According to optB88-vdW, SnCdSeTe [R3m] has an electronic DOS in a window of about ±0.2 eV centered on the Fermi energy of 0.138 states/eV per atom.